Task: estimate the r2SCAN ΔSCF on r2SCAN+rVV10 geometries result for a surface Cu atom (bonded to O, and to N of the adsorbate; 0.5 Å below the adsorbate-free surface's top heavy atom) beside intact adsorbed pyridine on bare Cu2O(111) (coverage 0.81 per nm²) (remark: its lab check passed, but had no case like this; another termination may be more stable; the surface is metastable, as it has a lower form; includes a rearrangement of the slab; its calibration, in a metal, may not carry over; less sure for a transition metal in a compound).
Answer: EB(Cu 2p3/2) (adsorbate-free surface E_vac = 0, calibrated to one experimental line) 937.92 eV

Q: What does r2SCAN give for the Ar interstitial in zinc blende gallium phosphide (F-43m, No. 216)?
A: The Bader charge on Ar for defect charge state q = +2 is -0.07 e and the Bader charge on Ar for defect charge state q = 0 is -0.17 e.

Q: What does rev-vdW-DF2//r2SCAN+rVV10 give for the reaction SbH* → Sb* + H* (decomposition of an adsorbed fragment; the group's H moves to a surface Ge atom that is bonded to its site) bridging neighbouring atoms of two dimers in one row (Si and Si) on otherwise clean 2×1 surface of fully strained Si0.5Ge0.5(001) on Si, in-plane strain −2.0% (2.36 nm² slab cell) (remark: not checked against measurements; one random arrangement of the alloy; the reference surface relaxed to a lower form)?
A: The reaction energy ΔE is 0.04 eV and the best-site reaction energy to the product, among the sites sampled is -0.29 eV.

Task: estimate the r2SCAN on r2SCAN+rVV10 geometries result for a surface O atom (bonded to 2 Ir, and to C of the adsorbate; 0.4 Å above the adsorbate-free surface's top heavy atom) beside intact adsorbed CpH on Ir(111) with a quarter monolayer of O adsorbed at fcc hollows in a (2×2) pattern (at a coverage of 0.98/nm²) (remark: a bond of the surface opens).
Answer: ground-state Bader charge of O -0.99 e and net Bader charge of the core-ionized oxygen atom, core-hole charge included -0.69 e